Simulation summary

Formula, Symmetry, Case, Theory, Remark, Result
BiSbI6, -, sheet, GGA-PBE, -, IP 6.34 eV
Al9Fe2Ba, No. 191, "Cu incorporated on the Fe sublattice (CuFe), dopant: Cu, 16.7%", GGA-PBEsol, doubtful, density of states within about 0.4 eV of the Fermi energy 0.385 states/eV per atom
ordered Ta0.5Nb0.5C (010), No. 166, 9.4 Å thin film, r²SCAN, -, surface energy 3.29 J/m²
AlRu2Ti, No. 123, "neutral antisite Ru on the Al sublattice (RuAl), 32-atom cell, μi = μi(pure element)", GGA-PBEsol, -, E_f 2.48 eV
Y5Sc3In4N12, I-4m2, -, HSEsol, -, calculated E_gap 1.44 eV
WP2, C2/m, "(100) surface, 7.4 Å film", GGA-PBEsol, -, density of states within about 0.2 eV of the Fermi energy 0.509 states/eV per atom
AlCu, R-3m, "(11-20) surface, 9.6 Å film", GGA-PBEsol, -, vacuum work function 4.36 eV
AlTi2Hf2N3, No. 194, "Zr incorporated on the Hf sublattice (ZrHf), dopant: Zr, 25%", GGA-PBE, -, density of states within about 0.4 eV of the Fermi energy 0.297 states/eV per atom
InGaBi2, P42/nmc, "(001) surface, 4.9 Å film", PW91, doubtful, density of states within about 0.2 eV of the Fermi energy 0.364 states/eV per atom
HfNF (001), No. 2, 5.3 Å thin film, PET-MAD-S 1.6 (machine-learned potential), -, surface energy 1.34 J/m²
Ba2SrSnHf4O12, I4/mmm, -, r²SCAN, -, formation energy -3.47 eV/atom
LiNO3, R-3c, "neutral Li vacancy, 30-atom cell", PBE+D3(BJ), -, net spin magnetization integrated over the cell 1 μ_B; largest local magnetic moment (spin contribution) 0.068 μ_B
ordered Hf0.5Zr0.5Cl4, No. 3, -, PBE+D3(BJ), -, mixing enthalpy with respect to P2/c HfCl4 and P2/c ZrCl4 -0.110 meV/atom
VMn2SbTe5, No. 156, -, LDA, doubtful: it includes the strain energy of another functional's geometry, formation energy -0.03 eV/atom
ordered Cd0.5Hg0.5Te, No. 160, "Li incorporated on the Hg sublattice (LiHg), substituted fraction x = 1/7", GGA-PBEsol, doubtful: it includes the strain energy of another functional's geometry, substitutional energy -0.74 eV
ordered Sn0.125Ge0.875, No. 156, "As incorporated on the Sn sublattice (AsSn), substituted fraction x = 1/4", PW91, -, calculated highest occupied to lowest unoccupied eigenvalue gap 0.000 eV